Simulation summary

At the r²SCAN level, the (101) surface of FePt2Cu [P4/mmm] shows a surface energy of 2.15 J/m².
At the r²SCAN level, a (1 2 1)-oriented La3AuO surface [#62] shows a surface energy of 0.95 J/m².
According to r²SCAN, a (0 0 1)-oriented ordered Ga0.25Al0.75N surface [#6] has a surface energy of 2.17 J/m².
At the r²SCAN level, a (0 0 1)-oriented Ag5Au3S4 surface [#1] shows a surface energy of 0.16 J/m².